DFT results

PBEsol ΔSCF on r2SCAN+rVV10 geometries predicts that a surface Mo atom (bonded to 10 Mo, and to 2 F and W of the adsorbate; 0.1 Å below the adsorbate-free surface's top heavy atom) beside intact adsorbed WF6 on bare (110)-oriented molybdenum surface (coverage 0.89 per nm²) (remark: its lab check passed, but had no case like this; partly dissociated, with a bond stretched by over 18%; at best metastable, as a reacted form is lower) has a Mo 3d5/2 core-electron binding energy (CEBE) from E$_{F}$ on a scale anchored to one measured line of 227.88 eV and a XPS chemical shift of Mo 3d5/2 from the substrate component of -0.01 eV.